{"compound": "monoclinic HfO2", "space_group": "P21/c", "system": "complex of Sc on the Hf site and La on the Hf site, charge -1, spin 1/2, about C1 symmetry, nucleus: O with 1 O at 2.11 Å, 3 Hf at 2.16 to 2.18 Å and 1 Sc at 2.63 Å, 2.11 Å from the atom with the most spin", "method": "PBEsol on HSE06 geometries", "remark": "this charge is never the stable one", "¹⁷O hyperfine coupling (A_xx + A_yy + A_zz)/3 [MHz]": -57.1, "¹⁷O anisotropic hfi parameter (A∥ − a)/2 [MHz]": -65.5, "¹⁷O nuclear quadrupole coupling e²Qq/h [MHz]": -5.70, "spin density integrated over the atom's Voronoi cell [electrons]": 0.414}
{"compound": "HfZrO4", "space_group": "Pc", "system": "Ga on Hf's site next to W on Hf's site, polar orthorhombic phase, Hf and Zr in alternate (001) planes, charge -1, spin 1, about C1 symmetry, nucleus: O with 1 W at 1.99 Å and 2 Zr at 2.03 to 2.14 Å, 1.99 Å from the atom with the most spin", "method": "DD-PBE0 on HSE06 geometries", "¹⁷O hyperfine coupling (A_xx + A_yy + A_zz)/3 [MHz]": 1.42, "¹⁷O anisotropic hfi parameter (A∥ − a)/2 [MHz]": 2.69, "¹⁷O nuclear quadrupole coupling e²Qq/h [MHz]": -2.45, "spin density integrated over the atom's Voronoi cell [electrons]": 0.070}